Simulation summary

According to HSE06, PtPbAsO6 (P312) has a lowest zone-centre optic mode frequency (negative when imaginary) of 103.6 1/cm. At the r²SCAN level, In3GaAlN5 (R3m) ((10-10) biaxial strain, ε = -3%) shows a lowest zone-centre optic mode frequency (negative when imaginary) of 51.44 1/cm. At the PBEsol level, KRb3Cl4F4 (Amm2) shows a lowest zone-centre optic mode frequency (negative when imaginary) of 48.24 1/cm. At the HSE06 level, CsRb2Ir3S6 (Cm) ((001) biaxial strain, ε = +2%) shows a lowest zone-centre optic mode frequency (negative when imaginary) of 69.27 1/cm. At the r2SCAN+D3(BJ) level, PtSSe (P3m1) (at 4 GPa) shows a lowest zone-centre optic mode frequency (negative when imaginary) of 36.71 1/cm. At the PBEsol level, HfGe3O8 (P2/m) shows a lowest zone-centre optic mode frequency (negative when imaginary) of 109.1 1/cm, a Tr(κ_L)/3 at 300 K of 18.61 W/(m·K) and a κ_l,avg (300 K, no isotope scattering) of 18.96 W/(m·K). According to MACE-MPA-0 (machine-learned potential), IrPt (Pmma) (using the CoPt cell parameters) has a lowest zone-centre optic mode frequency (negative when imaginary) of 105.2 1/cm. At the PBEsol level, stannite-type Cu2ZnGeSe4 shows a lowest zone-centre optic mode frequency (negative when imaginary) of 59.40 1/cm.